At the r²SCAN level, Zr2Au3Al4 (Cmce) shows a PDOS(E$_{F}$) of zirconium 4d orbitals per eV per atom of Zr of 0.68, a PDOS(E$_{F}$) of gold 5d orbitals per eV per atom of Au of 0.076 and a PDOS(E$_{F}$) of aluminum 3p orbitals per eV per atom of Al of 0.18.
According to r²SCAN, monoclinic Ba$_{6}$Ge$_{2}$O (P2$_{1}$/c) has a m$_{e}$* (23° from [101]) of 0.53 m0, an electron mass parallel to the b-axis of 0.71 m0 and a m$_{e}$* (13° from [10$\bar{1}$]) of 1.2 m0.
At the r²SCAN level, BaSr2In4 (Immm) (remark: metallic, and in good metals electrons carry most of the heat) shows a B/G of 1.46, a longitudinal sound velocity of 3.25 km/s, a transverse sound velocity of 1.95 km/s, a mean sound speed of 2.15 km/s, a Debye temperature θ$_{D}$ of 196 K and a κ$_{ph}$,min of 0.37 W/(m K).
According to r2SCAN+U+rVV10 shifted to the HSE06 gap, trigonal Hg$_{3}$MnS$_{2}$F$_{6}$ (P$\bar{3}$m1) has a lowest photon energy with direct absorption coefficient α$_{dir}$ ≥ 1 μm⁻¹ of 4.86 eV, a calculated onset–gap separation (E$_{onset}$ − E$_{gap}$) of 0.59 eV, a lowest photon energy with direct absorption coefficient α$_{dir}$ ≥ 10 μm⁻¹ of 5.03 eV, an absorption coefficient at 589 nm from direct transitions of 0.00 per μm and a photovoltaic efficiency limit of a 0.5 μm film from direct optical transitions of 0.0 %.
According to r2SCAN shifted to the HSE06 gap, monoclinic potassium selenate tellurate (C2/c) has a n$_{∞}$ of 1.59, a high-frequency dielectric constant ε$_{∞}$ of 2.52, an index of refraction n for 589 nm light of 1.60, a long-wavelength refractive-index anisotropy of 0.011, a birefringence at 589 nm of 0.011 and a V$_{d}$ of 59.
According to r2SCAN+rVV10, tetragonal Fr$_{2}$SeCl$_{4}$ (I4/mmm) has a V/N of 38 Å³ per atom.
According to r2SCAN+U, inverse spinel nickel cobalt oxide (Imma) has an effective mass of electrons of 2.50 m0.
At the r²SCAN level, CoAgZn2 (P4/mmm) shows a density of states at the Fermi level of 0.27 per eV per atom.
At the r²SCAN level, Sr2Pt2Ag (Immm) shows a reflectivity at 450 nm of 41 %, a reflectivity at 550 nm of 45 %, a reflectivity at 633 nm of 43 % and a reflectivity at 650 nm of 43 %.
According to r²SCAN, Ba4Ag3Au (Pmm2) has a worst-axis resistivity scaling figure of merit ρ$_{0}$ × λ of 35.3 ×10⁻¹⁶ Ω m².
At the r²SCAN level, monoclinic SrCu$_{3}$As$_{2}$ (strontium copper arsenide) (C2/m) shows a density of states at the Fermi level of 0.28 per eV per atom.
At the r2SCAN+U level, Cs2AgPuBr6 (C2/m) shows a V/N of 37 Å³ per atom.